DFT results

Within vdW-DF2, the point defect Ag_Ta in nickel tantalate in P42/mnm (12.5% Ag-doped) is found to have a net spin magnetisation per cell of 5.913 μ_B and a highest spin moment of any atom of 1.552 μ_B.